| Compound | Space group | Functional | n(0) | Optical permittivity ε_opt | Real part of the complex refractive index at 589 nm | Birefringence in the long-wavelength limit | 589 nm birefringence | Abbe coefficient |
|---|---|---|---|---|---|---|---|---|
| Sr3TeO6 | R-3 | r²SCAN shifted to the HSE06 gap | 1.81 | 3.27 | 1.83 | 0.017 | 0.017 | 50 |
| FeCl3 | P312 | r²SCAN+U+rVV10 shifted to the HSE06 gap | 2.08 | 4.31 | 2.23 | 0.096 | 0.149 | 7.0 |